First-principles data

1. Co<sub>5</sub>Cu<sub>2</sub>Al<sub>7</sub> [P4/mmm]: MACE-MPA-0 (machine-learned potential) isotropic shear modulus μ (Hill approximation) 85.54 GPa, Young's modulus (Voigt–Reuss–Hill average) 219.7 GPa, elastic stiffness constant C<sub>11</sub> 256.2 GPa, elastic stiffness constant C<sub>12</sub> 123.4 GPa, elastic stiffness constant C<sub>13</sub> 137.9 GPa, elastic stiffness constant C<sub>33</sub> 219.6 GPa